DFT results

| Crystal | Case | Method | Remark | Energy of the final state with respect to the bare neutral dangling bond, a free H₂ molecule and a hole at the InP valence band maximum [eV] |
|---|---|---|---|---|
| In DB (neighbors: 2 P, 1 O) near the HfO₂/InP(001) interface (In-terminated InP) | 0.9 Å into the InP from interface 2, the lower cation-terminated (001) face of InP against HfO2, total charge +1, reaction: In-H + H in a bond of the channel → bare In + H2 | DFT (r2SCAN) | one path at one site in one model; the bonds that change differ from those named; the products have a lower arrangement; not checked against measurements | -1.15 |